Simulation summary

nitrogen dangling bond with three Ga neighbours plus an added F atom, near the interface of a HfO<sub>2</sub> on GaN(0001) stack, 1.2 Å into the GaN from interface 2, the N face, (000-1), of GaN against HfO2 / hybrid DFT (HSE06) (remark: one site in one model; the site was built around H, so may be tight; a lower structure may be missing; the passivant also bonds to other atoms; not checked against measurements) / F dissociation energy to an interstitial site 5.1 Å into GaN, E<sub>F</sub> at E<sub>V</sub> of GaN (positive if bound) 3.41 eV
amorphous In-Ga-O with In:Ga = 2:1, metal atom (of those within 4 Å) whose 1s level changes most at an O vacancy (charge +2) / HSE06 ΔSCF on r2SCAN geometries (remark: not checked against measurements; a learned potential made the glass; without the cell's charged background, about 0.2 eV higher per unit of positive charge; some sites aren't minima in HSE06; some sites include a lasting rearrangement of the glass) / site-averaged Ga 2p CLS (14 Ga sites, site BE minus mean Ga BE in the defect-free film) 0.27 eV / min. ΔBE(Ga 2p) (14 Ga sites, vs. mean Ga BE of the defect-free film) -0.19 eV / ΔBE(Ga 2p) relative to the Ga mean in the defect-free film (max of 14 Ga sites) 0.70 eV
β-Si<sub>3</sub>N<sub>4</sub>(0001) (NH<sub>2</sub>: 6.0 nm⁻², NH: 6.0 nm⁻²), band of the symmetric N-H stretch of weakly hydrogen-bonded NH2 bonded to Si (2 modes per cell) at the reacting site after the step N-H* + Mo(NtBu)2(NMe2)2 → N-Mo(NtBu)2(NMe2)* + HNMe2, 1.5 nm² cell / rev-vdW-DF2 (remark: such values missed their lab check in r2SCAN+rVV10; the product may have lower forms) / intensity-weighted harmonic frequency ΣI_iω_i/ΣI_i 3371 1/cm
vacant N site near the boundary between SiO<sub>2</sub> and GaN(1-100), 3.3 Å into the GaN from interface 1, at a site bonded to 4 Ga / DFT (r2SCAN) (remark: one site in one model; a metastable level in HSE06; the same calculation in HSE06 missed its lab check) / thermodynamic charge transition level ε(+3/+2) referenced to the GaN valence band maximum 0.03 eV / thermodynamic charge transition level ε(+2/+1) referenced to the GaN valence band maximum 0.01 eV
the reactant complex of the gas-phase abstraction Ti(CH3)Cl3 + NH2 → Ti(CH2)Cl3 + NH3, doublet / ωB97X-D3(BJ) / S − ΣS(free reactants) at 298 K, 1 bar -147.4 J/(mol K) / Ti–N bond length (additional bond between the reactants) 1.99 Å / Mayer bond order (MBO) of the additional Ti–N bond linking the reactants 0.80 / C–N bond length (additional bond between the reactants) 2.29 Å / Mayer bond order (MBO) of the additional C–N bond linking the reactants 0.25 / total Hirshfeld charge of the reactant 1 fragment -0.08 e
single In adatom at an A step (with a square microfacet) of Ru(0001) / transition-state theory on r2SCAN+rVV10 with PBEsol's prefactor (remark: this method missed its lab check on barriers; the slab's magnetism may be an artefact) / hop frequency per pathway on the terrace at 25 °C 3.5e+10 s⁻¹
Ge dangling bond back-bonded to three Ge atoms near the GeO<sub>2</sub>/Ge(001) interface, 0.9 Å into the Ge from interface 1, total charge 0, reaction: Ge-H → bare Ge + H on a nearby anion / DFT (r2SCAN) (remark: one path at one site in one model; only H's modes are counted; not checked against measurements) / ΔE<sub>ZPE</sub>‡ (forward, H) -0.077 eV / zero-point energy of the transition state minus that of the reactant state, with deuterium -0.055 eV / ZPE(transition state) − ZPE(final state) for hydrogen -0.156 eV / ZPVE correction to the reverse reaction barrier with D -0.110 eV / ZPE correction to ΔE<sub>rxn</sub> with ordinary hydrogen (protium) 0.079 eV / zero-point vibrational energy (ZPVE) correction to the energy of reaction, deuterium case 0.056 eV
gas-phase dissociative electron attachment e⁻ + YCl3(SMe2) → YCl3⁻ + Me2S / CCSD(T)//ωB97X-D3(BJ) (remark: not checked against measurements) / E<sub>th</sub> (thermochemical, 0 K) -0.27 eV